{"formula": "pristine p(2×2)-reconstructed Si(100) with buckled dimers", "case": "C atom (in C2H5; bonded to 2 H and C, and to Si of the surface) of reacted AlEt3 (split into C4H10Al (on Si) and C2H5 (on Si)), 0.85 nm⁻² coverage", "xc": "r2SCAN on r2SCAN+rVV10 geometries", "remark": "other products may be lower", "C Bader charge (ground state) [e]": -0.65, "final-state partial charge on C from Bader analysis, including the charge of the core hole [e]": -1.36, "core-hole-induced increase in the adsorbate's Bader electron count (overestimates CT)": 0.28}
{"formula": "α-cristobalite SiO2(101) with 4.9 Q³ silanols/nm²", "case": "C atom (in C6H16HfN2; bonded to 3 H and C; one of 2 alike) of the adsorbed product of the step O-Hf(NEtMe)3* + H → O-Hf(NEtMe)2* + HNEtMe (earlier: Hf(NEtMe)4 binds at O-H and loses NEtMe as HNEtMe), 0.61 nm⁻² coverage", "xc": "r2SCAN on r2SCAN+rVV10 geometries", "remark": "the product may have lower forms", "C Bader charge (ground state) [e]": -0.02, "final-state partial charge on C from Bader analysis, including the charge of the core hole [e]": -1.10, "core-hole-induced increase in the adsorbate's Bader electron count (overestimates CT)": 0.09, "peak-to-peak variation of the initial-state carbon 1s shift among like atoms [eV]": 0.09}